InGaAs2(100) [zincblende (110)]/perovskite CaSnO3(001) interface; r2SCAN+rVV10; W_sep 1.23 J/m^2; shortest nearest-neighbor distance across the interface 2.20 Å; interface dipole 0.90 eV
TaC(100)/YScO3(001) interface; r2SCAN+rVV10 (remark: this method failed a lab check: work of separation); W_sep 2.12 J/m^2
cubic HfO2(110)/GeAsSe(001) interface; r2SCAN+rVV10; W_sep 0.43 J/m^2; shortest nearest-neighbor distance across the interface 3.00 Å; interface dipole 0.19 eV
Ba2HfS4(110)/Ag2BaS2(10-11) interface; r2SCAN+rVV10; W_sep 0.60 J/m^2; shortest nearest-neighbor distance across the interface 2.47 Å; interface dipole 0.87 eV
Pm-3m TmIn3(110) on Fd-3m YIr2(110); r2SCAN+rVV10; W_sep 3.67 J/m^2; shortest nearest-neighbor distance across the interface 2.66 Å; contact potential difference Φ(TmIn3) − Φ(YIr2) -1.03 eV
Cu2MgSiSe4(010)/CaZn2As2(10-11) interface; r2SCAN+rVV10; W_sep 0.42 J/m^2; shortest nearest-neighbor distance across the interface 2.31 Å; interface dipole 0.34 eV
CrN(100)/Ba3In2O6(001) interface; r2SCAN+rVV10; W_sep 1.28 J/m^2; shortest nearest-neighbor distance across the interface 2.01 Å; interface dipole 1.17 eV
CrB(111)/Mg2V2O7(001) interface; r2SCAN+rVV10 (remark: this method failed a lab check: work of separation); W_sep 0.78 J/m^2